tetragonal Na₆Ba₁₀W₅O₂₈ (I4̄) | DFT-HSE06 | volume: 15 Å³ per atom
rhombohedral manganese hexafluorosilicate (R3̄) | DFT-HSE06 | net moment: 0.0 μB per atom